{"compound": "aluminum nitride AlN", "system": "Re atom occupying an Al lattice site, net magnetization 1 μB (q = +1), 0 μB (q = 0)", "method": "HISS", "remark": "such values missed their lab check", "luminescence band width at 0 K for capture of an electron by the defect with charge +1 [eV]": 0.49}
{"compound": "4H-SiC", "system": "Ti–H complex (Ti_Si–H_i), Si site with quasi-cubic stacking, spin magnetic moments of 1 μB in the 0 charge state and 0 μB in the -1 charge state, with the 0 state in a metastable atomic configuration", "method": "DD-r2SCAN", "remark": "one charge is never the lowest (negative U); such values missed their lab check", "luminescence band width at 0 K for capture of an electron by the defect with charge 0 [eV]": 0.44, "emission bandwidth at 0 K for hole capture by a center of charge -1 [eV]": 0.33}